DFT results

- triclinic RhSnS (P1̄), tellurium atom occupying a sulfur lattice site (TeS), 1 out of 12: DFT-LDA (remark: doubtful: it includes the strain energy of another functional's geometry) energy of substitution 1.04 eV
- rhombohedral PdAl₄Si (R3̄m), zinc atom occupying an aluminum lattice site (ZnAl) (4-fold site), 1 out of 16: r²SCAN (remark: doubtful) energy of substitution 0.18 eV
- orthorhombic CaZnO₂ (Pnma), bismuth atom occupying a calcium lattice site (BiCa), 1 out of 8: r²SCAN energy of substitution 6.67 eV
- trigonal LaY₂Ga₆ (P3̄1m), tin atom occupying a gallium lattice site (SnGa), 1 out of 18: HSE energy of substitution 0.27 eV
- WMoS3Se (P-3m1), As substituting for Se, 1 in 6: MACE-MPA-0+D3(BJ) (machine-learned potential) energy of substitution 1.20 eV
- orthorhombic Cr₅Pt₃ (Cmmm), gold atom occupying a platinum lattice site (AuPt) (next to 8 Cr and 4 Pt), 1 out of 12: r²SCAN (remark: doubtful: it includes the strain energy of another functional's geometry) energy of substitution 0.82 eV
- tetragonal Sc₂TiRh₅B₂ (P4/mbm), carbon atom occupying a boron lattice site (CB), 1 out of 8: r²SCAN+SOC energy of substitution 2.19 eV
- beta-NbPt₃, bismuth atom occupying a niobium lattice site (BiNb) (site 2 of 2), 1 out of 8: optB88-vdW (remark: doubtful: it includes the strain energy of another functional's geometry) energy of substitution 2.82 eV
- orthorhombic SnSi₅C₆ (C222), boron atom occupying a carbon lattice site (BC) (next to 4 Si), 1 out of 12: MS1 (remark: doubtful: it includes the strain energy of another functional's geometry) energy of substitution 1.99 eV
- orthorhombic La₂TiIr₃Si₄ (C222), zinc atom occupying a silicon lattice site (ZnSi) (site 2 of 3), 1 out of 12: GGA-PBEsol energy of substitution 1.39 eV
- LiNbO3-type ZnGeO3 (R3c), Ta substituting for Ge, 1 in 8: r²SCAN+D3(BJ)-ATM energy of substitution -2.51 eV
- double perovskite MgLa₂GeO₆, iridium atom occupying a magnesium lattice site (IrMg), 1 out of 4: SOGGA energy of substitution 7.79 eV